LaO(O$_2$) (space group Cmcm); r²SCAN (remark: the magnetic order is undecided); maximum local moment m$_{max}$: 0.33 μ_B; saturation magnetisation μ_0M_s: 0.00 T; lowest energy among non-FM spin configurations, referenced to FM: -1 meV per magnetic atom
cesium niobium oxide CsNb$_2$O$_4$ (space group Pmmn); r²SCAN; maximum local moment m$_{max}$: 0.15 μ_B; saturation magnetisation μ_0M_s: 0.00 T; modulus of the electron spin polarization P(E$_F$): 88 %
nickel scandium oxide Ni$_6$ScO$_8$ (space group Fm$\bar{3}$m); r²SCAN; maximum local moment m$_{max}$: 0.16 μ_B; saturation magnetisation μ_0M_s: 0.07 T; modulus of the electron spin polarization P(E$_F$): 100 %; lowest energy among non-FM spin configurations, referenced to FM: 6.2 meV per magnetic atom
Na2NbF6 (space group P-31m); r²SCAN; maximum local moment m$_{max}$: 0.49 μ_B; saturation magnetisation μ_0M_s: 0.00 T; lowest energy among non-FM spin configurations, referenced to FM: -2 meV per magnetic atom
FeMoO4 (space group P-1); r2SCAN+U+rVV10; maximum local moment m$_{max}$: 3.44 μ_B; saturation magnetisation μ_0M_s: 0.00 T; lowest energy among non-FM spin configurations, referenced to FM: -1.1 meV per magnetic atom
iron aluminum silicide Fe$_4$AlSi (space group P3m1); r²SCAN; maximum local moment m$_{max}$: 2.74 μ_B; saturation magnetisation μ_0M_s: 1.45 T; modulus of the electron spin polarization P(E$_F$): 43 %; lowest energy among non-FM spin configurations, referenced to FM: 8 meV per magnetic atom
ZnV2O4(OH)2 (space group Pnma); r2SCAN+U (remark: the magnetic order is undecided); maximum local moment m$_{max}$: 0.73 μ_B; saturation magnetisation μ_0M_s: 0.00 T; lowest energy among non-FM spin configurations, referenced to FM: -9 meV per magnetic atom
LiCa$_4$FePd$_{10}$O$_{16}$ (space group I$\bar{4}$2m); r²SCAN; maximum local moment m$_{max}$: 3.27 μ_B; saturation magnetisation μ_0M_s: 0.11 T; lowest energy among non-FM spin configurations, referenced to FM: 21 meV per magnetic atom
AlTiVO4 (space group Imma); r²SCAN; maximum local moment m$_{max}$: 1.98 μ_B; saturation magnetisation μ_0M_s: 0.00 T; lowest energy among non-FM spin configurations, referenced to FM: -72 meV per magnetic atom
Ag3In4O8 (space group P2/m); r²SCAN (remark: the magnetic order is undecided); maximum local moment m$_{max}$: 0.06 μ_B; saturation magnetisation μ_0M_s: 0.02 T; modulus of the electron spin polarization P(E$_F$): 17 %; lowest energy among non-FM spin configurations, referenced to FM: 0.0 meV per magnetic atom
Li$_{17}$GdTa$_{18}$CO$_{35}$ (space group Cm); r²SCAN (remark: the magnetic order is undecided); maximum local moment m$_{max}$: 6.78 μ_B; saturation magnetisation μ_0M_s: 0.12 T; lowest energy among non-FM spin configurations, referenced to FM: 0.0 meV per magnetic atom
Cu2ThUN2Se2 (space group Pmma); HSE06; maximum local moment m$_{max}$: 1.65 μ_B; saturation magnetisation μ_0M_s: 0.00 T; lowest energy among non-FM spin configurations, referenced to FM: -2 meV per magnetic atom